Calculations on ZnSnO3 in Amm2 with HSE06 yield an energy of formation of -1.39 eV per atom. Calculations on Fe2ZnGa in I4/mmm with r²SCAN (remark: doubtful: it includes the strain energy of another functional's geometry) yield an energy of formation of -0.04 eV per atom. Calculations on NbPtAl in P-62m with PBEsol yield an energy of formation of -0.62 eV per atom. With PBEsol, we obtain for Nb3VCr2Co2 in Cmcm an energy of formation of -0.04 eV per atom. Calculations on Nb2CoAl3 in R-3m with N12 yield an energy of formation of -0.49 eV per atom. Calculations on Ru5Co3 in Im-3m with RPA@PBEsol (remark: doubtful: it includes the strain energy of another functional's geometry) yield an energy of formation of 0.44 eV per atom. With rev-vdW-DF2, we obtain for WV2Se4Te2 in P3m1 (in the ferromagnetic phase) an energy of formation of -0.47 eV per atom. With MS0, we obtain for Ga4AsBi3 in R3m (remark: doubtful: it includes the strain energy of another functional's geometry) an energy of formation of -0.02 eV per atom.